Simulation summary

compound & symmetry & case & theory & remark & result & experiment \\
\hline
wurtzite boron phosphide & - & - & PBE+D3(BJ) & - & calculated energy band gap 1.07 eV & BP (F-43m): band gap 2.0 eV (298 K) \\
C1 Hf4 Si1 & Imma & - & GGA-PBEsol & - & theoretical density 11.17 g/cm³; average nearest-neighbor distance ⟨d$_{NN}$⟩ 2.329 angstrom; a 6.702 angstrom; b-axis lattice constant 6.877 angstrom; cell length c 9.732 angstrom; mean first-shell distance ⟨R⟩ for the Hf site 2.295 angstrom & - \\
ZrIn8 & I4/mmm & - & LDA & doubtful: it includes the strain energy of another functional's geometry & formation energy 0.03 eV atom⁻¹ & - \\
SrCaCu2Se4 & P4/mmm & - & SevenNet-l3i5 (machine-learned potential) & without LO-TO splitting & highest-frequency Γ mode without LO–TO splitting 195 cm⁻¹ & - \\
ordered CoGe$_{0.625}$Si$_{0.375}$ & R3 & - & RPBE & doubtful: it includes the strain energy of another functional's geometry & formation energy -0.23 eV atom⁻¹ & - \\
silicon pyrophosphate & P2$_{1}$/c & - & revPBE & doubtful: it includes the strain energy of another functional's geometry & formation energy -1.91 eV atom⁻¹ & - \\
W3Ta3PtAg & Pmmm & - & PET-MAD-S 1.6 (machine-learned potential) & - & Voigt–Reuss–Hill shear modulus 75.22 GPa; Young's modulus (Voigt–Reuss–Hill average) 203.5 GPa; polycrystalline Poisson's ratio ν (Hill average) 0.353; polycrystalline longitudinal sound velocity 4.346 km s⁻¹; S-wave velocity of the polycrystalline material 2.073 km s⁻¹; Debye temperature (elastic) 272.3 K & - \\
La3YN & Pm-3m & on the lattice of La3InN & GGA-PBEsol & - & average nearest-neighbor distance ⟨d$_{NN}$⟩ 2.742 angstrom; ⟨d⟩ from the Y site to its 12 NNs 3.581 angstrom & - \\
Zn2InAl3O8 & R-3m & at 8 GPa & r²SCAN & - & calculated energy band gap 3.67 eV & - \\
Bi2 O6 Pb1 Ru1 & Pmm2 & - & r²SCAN & - & formation energy -0.96 eV atom⁻¹ & - \\
Te3 Tl5 & I4/mcm & +2% (100) biaxial strain & rev-vdW-DF2 & - & DOS within ~0.4 eV of E$_{F}$ 0.345 states/eV per atom & - \\
Cr5 Te8 & C2/m & -1% (001) biaxial strain & MACE-MPA-0 (machine-learned potential) & doubtful: it relaxed to a cell whose proportions differ from the given one's by over 8% & strain-induced change in total energy 1.279 meV/atom; half-trace of the in-plane stress tensor (compression negative) -0.803 GPa & - \\
As2 Ga2 In2 P1 Sb1 & C2 & pressurized to 6 GPa & GGA-PBE & - & cell volume per atom 24.8 A^3/atom & - \\
Cd1 Mg2 Se3 & P$\bar{3}$m1 & - & PET-OMat-S (machine-learned potential) & without LO-TO splitting & highest-frequency Γ mode without LO–TO splitting 301 cm⁻¹ & - \\
InGa2Al2Sb5 & Imm2 & +2% biaxial strain in the (100) plane, other dimensions held & GGA-PBEsol & - & strain-induced change in total energy 8.547 meV/atom; half-trace of the in-plane stress tensor (compression negative) 2.219 GPa & - \\
Cr1 Hf2 N5 Nb2 & R3m & - & GGA-PBEsol & - & calculated energy band gap 0.00 eV & - \\